First-principles data

At the r2SCAN+rVV10 level, the band of the O-H stretch of OH bonded to Si (2 modes per cell) at the reacting site before the step O-H* + Si(nPr)Cl3 → O-Si(nPr)Cl2* + HCl on SiO2(101) (α-cristobalite, 4.9 single silanols/nm²) (in-plane cell area of 1.6 nm²) (remark: not checked against measurements) shows an infrared intensity (per cell, field normal to the surface) of 8.8 km/mol.
At the DD-RSH-CAM level, an O interstitial defect in zinc-blende ZnSe (space group No. 216) (remark: a lower state may be missing; this method missed its lab check) shows a transition level above valence band (0/-2) of 1.96 eV and a transition level below conduction band (0/-2) of 1.12 eV.
At the ωB97M-V/C-PCM//B3LYP-D4 level, OH⁻ attack on a GeH3-SnH3 cluster representing GeSn with Ge–Sn bond rupture in aqueous medium (3 additional explicit water molecules, 1 M etchant, direct pathway without adduct formation) (remark: this method missed its lab check) shows a Gibbs energy barrier at 25 °C (largest rise from the reactants or any minimum reached first) of 91.9 kJ/mol and a log10 of the Eyring rate per bond in s⁻¹ (25 °C, 1 mol/L of etchant) of -3.3.
According to scalar-relativistic ωB97M-V, an isolated pair of neutral Al and Tc atoms (lowest electronic state found, spin-unrestricted) (remark: unlike r2SCAN's) has a net number of unpaired spins (1.6 Å apart) of 2 and a net number of unpaired spins (1.8 Å apart) of 2.
According to r2SCAN, cleavage fracture along a (111) sheet of H_i defects in carbon (C) (space group No. 227) (18.24 H atoms/nm² (1 per primitive in-plane cell), charge-neutral supercell, cleaved between atomic layers 1.54 Å apart) (remark: the electronic state may change as the cut opens; the guests by themselves already part the crystal) has a largest atomic magnetic moment (rigidly separated, far apart) of 0.52 μB.
At the r2SCAN+rVV10 level, Y_S defect in a free-standing 2H-WS2 monolayer (remark: not checked against measurements) shows a formation energy when neutral (from hcp Y and α-S) of 1.92 eV.
According to r2SCAN+rVV10, MoO2Cl2 adsorbed on a full inhibitor layer of ethanol (bound by EtOH → C2H5O* + ½ H2; 5.4 per nm²) on bare Co(0001) (1.47 nm² cell) (remark: not checked against measurements; it binds more strongly between the inhibitors; the adsorbed precursor is ionized, so this holds only at about one per cell) has a molecular adsorption energy (negative if bound) of -0.82 eV.
At the HSE06-D3//r2SCAN+rVV10 level, tBuCOOH adsorbed on Si0.5Ge0.5(100)-(2×1), with one H on each dimer atom (coverage 0.82 per nm², intact) (remark: not checked against measurements; one random arrangement of the alloy; at best metastable, as a reacted form is lower in r2SCAN+rVV10) shows an adsorption energy (negative if bound) of -0.45 eV.
At the HSE06 ΔSCF on r2SCAN+rVV10 geometries level, a Cl atom (in Cl4Ta; bonded to Ta; accepting an H bond from O; one of 4 alike) of the adsorbed product of the step O-H* + TaCl5 → O-TaCl4* + HCl on hydroxylated α-Al2O3(0001), with 15.3 bridging OH per nm² (coverage 0.73 per nm²) (remark: its lab check passed, but had no case like this; the product may have lower forms) shows a core-level Cl 2p3/2 binding energy (from the vacuum level of the adsorbate-free surface, calibrated to one measured line) of 202.46 eV.
At the B2GP-PLYP-D3(BJ)//ωB97X-D3(BJ) level, the gas-phase ion-pair formation e⁻ + TiMeCl → TiMe⁺ + Cl⁻ + e⁻ (remark: not checked against measurements) shows a thermochemical threshold energy at 0 K of 7.79 eV.
At the LAK on r2SCAN geometries level, 4H-SiC (P63mc) with P on 6.25% of the C sites (3.0×10²¹ cm⁻³) (periodic array of neutral dopants, site beside 4 Si (hexagonal), at the undoped r2SCAN lattice, site symmetry 3m, no spin-orbit coupling) (remark: not checked against measurements; another form is close in energy, and other methods may prefer it; its carriers are neither clearly free nor bound) shows a shift on doping of the lowest level into which the valence band edge splits of -0.427 eV, a spectral weight of the lowest level into which the valence band edge splits of 31 %, a shift on doping of the second-lowest level into which the valence band edge splits of 0.327 eV and a spectral weight of the second-lowest level into which the valence band edge splits of 64 %.
According to RPBE//rev-vdW-DF2, the reaction CH3CHCH3* → CH3CCH3* + H* on Al-terminated γ-TiAl(110) (remark: not checked against measurements) has a reaction energy (each species adsorbed separately) of 0.41 eV.
At the r2SCAN+rVV10 level, W(NtBu)2(NMe2)2 adsorbed on Si(100)-(2×1), with one OH and one H on each dimer, and every OH on the same side of the row (adsorbed without dissociation, 0.42/nm²) (remark: not checked against measurements) shows an adsorption energy (negative if bound) of -0.94 eV.
According to optB88-vdW//rev-vdW-DF2, MeCpH adsorbed on Al/Sc-terminated Al3Sc(111) (MeCpH: 1-methylcyclopentadiene) (remark: the same calculation in rev-vdW-DF2 missed its lab check on binding energies) has a harmonic free energy of adsorption at 10 Pa (200 °C) of 0.12 eV, a harmonic free energy of adsorption at 10 Pa (300 °C) of 0.40 eV and a harmonic free energy of adsorption at 10 Pa (400 °C) of 0.67 eV.
According to r2SCAN+rVV10, a single Ir adatom on one layer of pseudomorphic Ru on Ir(111) (remark: the added element's arrangement is assumed) has a distance to the nearest Ru atom (at the easiest hop's saddle) of 2.35 Å, a height above the clean surface's outermost atom (at the easiest hop's saddle) of 1.82 Å, a Bader charge (at the easiest hop's saddle) of -0.32 e and a magnitude of its Hirshfeld spin moment (at the easiest hop's saddle) of 0.92 μB.
According to scalar-relativistic Hartree-Fock, an isolated neutral N–Mg atom pair (spin-polarized (unrestricted), lowest state found) (remark: unlike r2SCAN's) has a net number of unpaired spins (1.8 Å apart) of 3.